First-principles data

Within r²SCAN, vacancy-ordered double perovskite thallium zirconium chloride is found to have a density-of-states mass of the electrons of 4.875 mₑ, an electron mass in the lightest direction of 2.318 mₑ, an electron mass in the heaviest direction of 2.318 mₑ, an electrons' distance to the next band at their edge of 0.00 eV, a density-of-states mass of the holes of 8.868 mₑ and a hole mass in the lightest direction of 1.90 mₑ.
GaSeBr in P3m1, No. 156 was studied in r²SCAN+rVV10, where its density-of-states mass of the electrons equals 0.20 mₑ, its electron mass in the lightest direction equals 0.16 mₑ, its electron mass in the heaviest direction equals 0.35 mₑ, its electrons' distance to the next band at their edge equals 3.52 eV, its density-of-states mass of the holes equals 3.94 mₑ and its hole mass in the lightest direction equals 1.76 mₑ.
hexagonal cadmium sulfide was studied in r²SCAN, where its density-of-states mass of the electrons equals 0.16 mₑ, its electron mass in the lightest direction equals 0.16 mₑ, its electron mass in the heaviest direction equals 0.17 mₑ, its electrons' distance to the next band at their edge equals 1.59 eV, its density-of-states mass of the holes equals 1.97 mₑ and its hole mass in the lightest direction equals 1.16 mₑ. Experimentally, CdS (P63mc) has an electron mass of 0.21 m_e (hexagonal) and a hole mass of 0.8 m_e (300 K).
rhombohedral Al4C3 in R-3m was studied in r²SCAN+rVV10, where its density-of-states mass of the electrons equals 0.97 mₑ, its electron mass in the lightest direction equals 0.28 mₑ, its electron mass in the heaviest direction equals 1.08 mₑ, its electrons' distance to the next band at their edge equals 1.61 eV, its density-of-states mass of the holes equals 3.98 mₑ and its hole mass in the lightest direction equals 1.37 mₑ.
Within r²SCAN+U, La₂FeRhO₆ (lanthanum iron rhodium oxide) in R-3, No. 148 is found to have a density-of-states mass of the electrons of 7.46 mₑ, an electrons' least distance to the next band, among the states near their edge of 0.04 eV, an electron mass in the lightest direction of 3.02 mₑ, an electron mass in the heaviest direction of 3.67 mₑ, an electrons' distance to the next band at their edge of 0.17 eV and a density-of-states mass of the holes of 4.87 mₑ.
BiSbOS2 in P4/nmm was studied in r²SCAN+rVV10, where its density-of-states mass of the electrons equals 1.31 mₑ, its electron mass in the lightest direction equals 0.12 mₑ, its electron mass in the heaviest direction equals 9.62 mₑ, its electrons' distance to the next band at their edge equals 0.13 eV, its density-of-states mass of the holes equals 0.53 mₑ and its hole mass in the lightest direction equals 0.04 mₑ.
MgMn₂Sb₂ (magnesium manganese antimonide) in P-3m1, No. 164 was studied in r²SCAN, where its density-of-states mass of the electrons equals 1.25 mₑ, its electron mass in the lightest direction equals 0.57 mₑ, its electron mass in the heaviest direction equals 0.68 mₑ, its electrons' distance to the next band at their edge equals 0.61 eV, its density-of-states mass of the holes equals 2.58 mₑ and its hole mass in the lightest direction equals 0.39 mₑ.
Within r²SCAN+D4, Cu₂SO₄ (copper(I) sulfate) in Fddd, No. 70 is found to have a density-of-states mass of the electrons of 0.92 mₑ, an electrons' least distance to the next band, among the states near their edge of 0.90 eV, an electron mass in the lightest direction of 0.52 mₑ, an electron mass in the heaviest direction of 1.27 mₑ, an electrons' distance to the next band at their edge of 1.13 eV and a density-of-states mass of the holes of 7.82 mₑ.
Within r²SCAN+U+rVV10, SrMnBr₄ (strontium manganese bromide) in P2/m, No. 10 is found to have a density-of-states mass of the electrons of 0.67 mₑ, an electrons' least distance to the next band, among the states near their edge of 0.27 eV, an electron mass in the lightest direction of 0.41 mₑ, an electron mass in the heaviest direction of 1.36 mₑ, an electrons' distance to the next band at their edge of 0.31 eV and a density-of-states mass of the holes of 10.54 mₑ.
CuSeCN (copper(I) selenocyanate) in P6₃mc, No. 186 was studied in r²SCAN+D4, where its density-of-states mass of the electrons equals 3.22 mₑ, its electrons' least distance to the next band, among the states near their edge equals 0.21 eV, its electron mass in the lightest direction equals 0.44 mₑ, its electron mass in the heaviest direction equals 2.52 mₑ, its electrons' distance to the next band at their edge equals 0.49 eV and its density-of-states mass of the holes equals 1.31 mₑ.
inverse spinel magnesium gallate in Imma, No. 74 was studied in r²SCAN, where its density-of-states mass of the electrons equals 0.29 mₑ, its electron mass in the lightest direction equals 0.27 mₑ, its electron mass in the heaviest direction equals 0.31 mₑ, its electrons' distance to the next band at their edge equals 2.67 eV, its density-of-states mass of the holes equals 4.77 mₑ and its hole mass in the lightest direction equals 0.76 mₑ.
Within r²SCAN, ordered SnSe₀.₅S₀.₅ in R3m, No. 160 is found to have a density-of-states mass of the electrons of 1.04 mₑ, an electron mass in the lightest direction of 0.18 mₑ, an electron mass in the heaviest direction of 0.21 mₑ, an electrons' distance to the next band at their edge of 1.27 eV, a density-of-states mass of the holes of 0.80 mₑ and a hole mass in the lightest direction of 0.18 mₑ.
Within r²SCAN+rVV10, Mg₂P₂Se₆ in R-3, No. 148 is found to have a density-of-states mass of the electrons of 2.98 mₑ, an electron mass in the lightest direction of 0.44 mₑ, an electrons' distance to the next band at their edge of 0.17 eV, a density-of-states mass of the holes of 3.94 mₑ, a hole mass in the lightest direction of 0.65 mₑ and a holes' distance to the next band at their edge of 0.48 eV.
ThNI (thorium nitride iodide) in P4/nmm, No. 129 was studied in r²SCAN+rVV10, where its density-of-states mass of the electrons equals 1.06 mₑ, its electron mass in the lightest direction equals 0.56 mₑ, its electron mass in the heaviest direction equals 6.13 mₑ, its electrons' distance to the next band at their edge equals 0.64 eV, its density-of-states mass of the holes equals 5.03 mₑ and its hole mass in the lightest direction equals 0.89 mₑ.
Within r²SCAN, LiCdBO₃ (lithium cadmium borate) in P-6, No. 174 is found to have a density-of-states mass of the electrons of 0.49 mₑ, an electron mass in the lightest direction of 0.42 mₑ, an electron mass in the heaviest direction of 0.55 mₑ, an electrons' distance to the next band at their edge of 2.45 eV, a density-of-states mass of the holes of 2.11 mₑ and a hole mass in the lightest direction of 2.02 mₑ.
Within r²SCAN, β-tellurium dioxide in Pbca, No. 61 is found to have a density-of-states mass of the electrons of 0.59 mₑ, an electron mass in the lightest direction of 0.32 mₑ, an electron mass in the heaviest direction of 0.97 mₑ, an electrons' distance to the next band at their edge of 0.54 eV, a density-of-states mass of the holes of 1.29 mₑ and a hole mass in the lightest direction of 0.88 mₑ.
3R-Lu₂CCl₂ was studied in r²SCAN+D4, where its density-of-states mass of the electrons equals 2.72 mₑ, its electrons' least distance to the next band, among the states near their edge equals 3.47 eV, its electron mass in the lightest direction equals 0.34 mₑ, its electron mass in the heaviest direction equals 46.15 mₑ, its electrons' distance to the next band at their edge equals 3.55 eV and its density-of-states mass of the holes equals 5.11 mₑ.
Within r²SCAN, beta-antimony tetroxide is found to have a density-of-states mass of the electrons of 1.62 mₑ, an electron mass in the lightest direction of 0.49 mₑ, an electron mass in the heaviest direction of 4.09 mₑ, an electrons' distance to the next band at their edge of 1.33 eV, a density-of-states mass of the holes of 3.72 mₑ and a hole mass in the lightest direction of 0.82 mₑ.
Within r²SCAN, NbSeI in F-43m, No. 216 is found to have a density-of-states mass of the electrons of 3.29 mₑ, an electron mass in the lightest direction of 3.05 mₑ, an electron mass in the heaviest direction of 3.05 mₑ, an electrons' distance to the next band at their edge of 0.34 eV, a density-of-states mass of the holes of 12.32 mₑ and a hole mass in the lightest direction of 13.25 mₑ.
Lu2O2IBr in Pmm2 was studied in r²SCAN, where its density-of-states mass of the electrons equals 0.50 mₑ, its electron mass in the lightest direction equals 0.39 mₑ, its electron mass in the heaviest direction equals 0.61 mₑ, its electrons' distance to the next band at their edge equals 0.50 eV, its density-of-states mass of the holes equals 3.12 mₑ and its hole mass in the lightest direction equals 0.53 mₑ.
CsIO₃ (cesium iodate) in R3m, No. 160 was studied in r²SCAN+rVV10, where its density-of-states mass of the electrons equals 1.10 mₑ, its electron mass in the lightest direction equals 0.61 mₑ, its electron mass in the heaviest direction equals 0.68 mₑ, its electrons' distance to the next band at their edge equals 0.00 eV, its density-of-states mass of the holes equals 1.08 mₑ and its hole mass in the lightest direction equals 0.74 mₑ.
rutile tin dioxide in P4₂/mnm, No. 136 was studied in r²SCAN+rVV10, where its density-of-states mass of the electrons equals 0.22 mₑ, its electron mass in the lightest direction equals 0.20 mₑ, its electron mass in the heaviest direction equals 0.24 mₑ, its density-of-states mass of the holes equals 1.50 mₑ, its hole mass in the lightest direction equals 1.44 mₑ and its hole mass in the heaviest direction equals 1.90 mₑ. In experiments on it, the electron mass is 0.3 m_e (density-of-states).
HfZrN₂S in P3m1, No. 156 was studied in r²SCAN, where its density-of-states mass of the electrons equals 0.75 mₑ, its electron mass in the lightest direction equals 0.36 mₑ, its electron mass in the heaviest direction equals 0.85 mₑ, its electrons' distance to the next band at their edge equals 2.08 eV, its density-of-states mass of the holes equals 0.48 mₑ and its hole mass in the lightest direction equals 0.38 mₑ.
Within r²SCAN, BaCu₂SnS₄ (CBTS) in P3₁21, No. 152 is found to have a density-of-states mass of the electrons of 0.17 mₑ, an electron mass in the lightest direction of 0.18 mₑ, an electron mass in the heaviest direction of 0.21 mₑ, an electrons' distance to the next band at their edge of 0.94 eV, a density-of-states mass of the holes of 1.42 mₑ and a hole mass in the lightest direction of 0.90 mₑ.